hexagonal Sr3CrN3 [No. 176], (11-22) surface plane, no spin by r2SCAN meta-GGA -> surface energy σ 0.87 J/m²
monoclinic Sr3In4Al2 [No. 8] by r2SCAN meta-GGA -> magnetization M 0.00 μB per atom
rhombohedral LuBi3O6 [No. 148], K incorporated on the Bi sublattice (K(Bi)) by the study of a defect (r²SCAN, against HSE06's band edges) -> defect formation energy at mid-gap under the most favorable growth conditions -0.40 eV
hemimorphite (Zn4Si2O7(OH)2·H2O) by r2SCAN meta-GGA -> r2SCAN high-frequency relative permittivity 2.68
triclinic La2MgCrO6 [No. 2], (021) surface plane by the study of adsorption in HSE06 (starting from r²SCAN's structures) -> CO adsorption energy (HSE06) -0.81 eV
NaGe3Te4 [Cmmm], (010) surface, another cut by r²SCAN+rVV10 (remark: perhaps lowered by a distortion) -> surface energy σ 0.34 J/m²
cubic TaIn15As16 [No. 217] by r²SCAN+rVV10 (remark: the magnetic order is undecided) -> largest local moment 0.89 μB, magnetic polarization J 0.03 T, magnitude of the spin polarisation of the Fermi-level density of states 86 %, E(lowest non-FM order) − E(FM) -1 meV per magnetic atom
TiCu3Al [P21/m] by r2SCAN meta-GGA -> rigidity modulus 44 GPa, elastic modulus (E) 119 GPa